DFT results

r²SCAN+D3(BJ)-ATM+SOC gives W2P3(001) in No. 12 (film thickness 7.6 Å) an E_surf of 2.11 J/m².
PET-MAD-S 1.6 (machine-learned potential) predicts that Ga2AlN2P in No. 44 has a formation enthalpy of -0.64 eV/atom.
r²SCAN+D3(BJ) predicts that SrBeAsH in No. 156 has an electron effective mass m* of 0.57 m₀.
PBEsol+SOC gives SrIrRhO6 in P312 (remark: doubtful: it includes the strain energy of another functional's geometry) a ΔE_mix vs. P-31m SrIr2O6 and P-31m SrRh2O6 of -17.01 meV atom⁻¹.